Computed values

## 3C-SiC:As (F-43m, 1.56% of Si sites, [As] = 7.6×10²⁰ cm⁻³), regular array of uncharged dopant atoms, r2SCAN-optimized cell of the undoped host, site point group -43m
r²SCAN results
remark: not checked against measurements
average bond length around As: 1.930 angstrom
As off-center displacement: 0.00 angstrom
mean bond distance between the atom to be replaced and its first neighbours in the perfect host crystal: 1.887 angstrom

## Si3Ge (P-4m2) with As on 2.08% of the Si sites (7.5×10²⁰ cm⁻³), ordered alloy, periodic array of neutral dopants, site beside 2 Si and 2 Ge, at the undoped r2SCAN lattice, site symmetry mm2
r²SCAN results
remark: not checked against measurements; another form is close in energy, and other methods may prefer it
average bond length around As: 2.457 angstrom
shortest As nearest-neighbor distance: 2.427 angstrom
maximum As–ligand bond length: 2.487 angstrom
As off-center displacement: 0.00 angstrom
mean bond distance between the atom to be replaced and its first neighbours in the perfect host crystal: 2.379 angstrom